DFT results

Q: What does HSE12s give for La₃Pd₂NiSn₃ (P6̄2m)?
A: The density of states within about 0.2 eV of the Fermi energy is 0.239 states/eV per atom.